DFT results

CdHgAsI in Pmma was studied in DFT-HSE06, where its computed electronic band gap equals 1.91 eV.

Mg16O17 in Pmmm (spin-restricted) was studied in DFT-r2SCAN, where its computed direct band gap equals 5.11 eV.

The (321) surface of Zr4TaAl3 in I4/mcm was studied in DFT-r2SCAN, where its surface energy γ equals 1.95 J/m².

Within r2SCAN+rVV10, GaHf4C2 in Cmcm is found to have an average volume per atom of 15.6 Å^3/atom.